Task: estimate the r2SCAN meta-GGA result for orthorhombic Cd2GaF7 (Pnma, #62).
Answer: total magnetic moment per atom 0.00 μ_B/atom

Task: estimate the r2SCANh result for rhombohedral Li3MnAl3O8 (R-3m, #166).
Answer: cell volume per atom 8.6 Å³ per atom